Calculated properties

PBEsol+DMFT gives GdRh<sub>3</sub>C (space group Pm-3m) a largest lasting magnetic moment of any d shell in the paramagnetic regime of 0.029 Bohr magnetons, a largest instantaneous d-shell magnetic moment of 1.242 Bohr magnetons and a quasiparticle mass renormalization of 1.105.

PBEsol+DMFT gives MoPt2-type VPt<sub>2</sub> (space group Immm) a largest lasting magnetic moment of any d shell in the paramagnetic regime of 0.300 Bohr magnetons, a largest instantaneous d-shell magnetic moment of 1.910 Bohr magnetons and a quasiparticle mass renormalization of 1.263.

PBEsol+DMFT gives ZrPdPtGe<sub>2</sub> (space group I-4m2) a largest lasting magnetic moment of any d shell in the paramagnetic regime of 0.020 Bohr magnetons, a largest instantaneous d-shell magnetic moment of 0.732 Bohr magnetons and a quasiparticle mass renormalization of 1.007.

PBEsol+DMFT gives CrFe<sub>2</sub>Ru (space group I-4m2) a largest lasting magnetic moment of any d shell in the paramagnetic regime of 0.774 Bohr magnetons, a largest instantaneous d-shell magnetic moment of 2.067 Bohr magnetons and a quasiparticle mass renormalization of 1.846.